Simulation summary

HISS+SOC run on W3B4 (tungsten boride) in Immm finished: mean atomic volume = 9.4 Å³ per atom
PBEsol run on CrPd9Ag2 intermetallic in P4/mmm, nonmagnetic calculation finished: mean atomic volume = 14.6 Å³ per atom
r2SCAN run on HfIrCuIn intermetallic in F-43m finished: mean atomic volume = 16.7 Å³ per atom
PET-MAD-S 1.6 (machine-learned potential) run on AgCuBi in I4/mmm finished: mean atomic volume = 20.1 Å³ per atom